Q: What does r²SCAN give for LiMnF3 in R-3c (remark: not the ground state; doubtful: it includes the strain energy of another functional's geometry)?
A: The total energy with respect to the Pccn structure is 19.69 meV per atom.